DFT results

Crystal & Symmetry & System & Theory & Remark & Local moment on the Cu atom (charge +5, in its PAW sphere) [μB] & Local moment on the Cu atom (charge +2, in its PAW sphere) [μB] \\
\hline
ceria (CeO2) & Fm-3m & Cu on Ce's site & r²SCAN & the spin is unsure; this charge state isn't settled & 0.00 & 0.00 \\